First-principles data

[r²SCAN] tetragonal Cd2SiTe4 in I-42m, tetragonal: magnetization M = 0.00 μB per atom
[r²SCAN] Sr3Sn2O7 in Cmcm: formation energy per atom = -2.57 eV per atom
[r²SCAN] MgZn2-type YRe2: B_0 = 214 GPa
[r2SCAN+rVV10] rhombohedral NaSmTe2 in R-3m, rhombohedral: modulus of rigidity = 21 GPa, Young's modulus (Y) = 52 GPa
[r²SCAN] orthorhombic PdBi in Cmc21, orthorhombic: formation energy per atom = -0.26 eV per atom
[an optimally tuned hybrid (PBE-based)] trigonal CaAs2O6 in P-31m, trigonal: tuned SR EXX fraction = 27.4 %, second central moment of the Wannier function used in the tuning procedure = 0.85 Å²
[r²SCAN] orthorhombic AgMg2InSe4 in Pmn21, orthorhombic: B_0 = 49 GPa
[r²SCAN] triclinic Pb15Zr16RuO48 in P1, triclinic: B_0 = 110 GPa
[r²SCAN] monoclinic LaYO2(O2) in Cm, monoclinic: static ε_r = 14.3
[HSE06] MgScAlO4 in P21/m: calculated E_gap = 6.10 eV
[r²SCAN] orthorhombic K2CdO2 in Pbcn, orthorhombic: modulus of rigidity = 18 GPa, Young's modulus (Y) = 48 GPa
[HSE06] cubic double perovskite Pb2ScTaO6 (remark: with spin-orbit coupling): energy above the lowest-energy combination of other phases = 64 meV/atom
[HSE06] colquiriite-type LiCaGaF6: calculated E_gap = 9.23 eV
[r²SCAN] ZrTi2O in Cmmm: modulus of rigidity = 98 GPa, Young's modulus (Y) = 242 GPa
[r²SCAN] Ba2CuHgO4 in P4/mmm, (110) surface: surface formation energy = 0.68 J/m²
[r²SCAN] monoclinic LiZr4Te8 in C2/m, monoclinic: magnetization M = 0.00 μB per atom